DFT results

monoclinic RbMnP2O7 [#14]
functional: r²SCAN+U
magnetic moment: 0.0 μB per atom

monoclinic CoAmO3 [#12]
functional: r²SCAN+U
magnetic moment: 1.2 μB per atom